Simulation summary

Task: estimate the HSE06 result for a Sr dopant on a C site (Sr_C) in orthorhombic Si2CN4 (No. 41) (remark: this charge state isn't settled).
Answer: shortest Sr–C separation, defect charge +4 2.62 Å, displacement of Sr from the lattice site in charge state +4 3.09 Å, shortest Sr–C separation, defect charge +3 2.62 Å, displacement of Sr from the lattice site in charge state +3 2.56 Å, shortest Sr–N separation, defect charge +2 2.58 Å and displacement of Sr from the lattice site in charge state +2 2.36 Å